Calculated properties

crystal & system & method & N↑ − N↓ in the atom's Voronoi cell [electrons] \\
\hline
elemental silicon & Sn_{Si}-Fe_{i} associate, charge +1, spin 3/2, about C2v symmetry, nucleus: Si with 4 Si at 2.34 to 2.41 Å and 1 Fe at 2.77 Å, 2.77 Å from the atom with the most spin, mean of 4 alike & DD-PBE0 on HSE06 geometries & -0.003 \\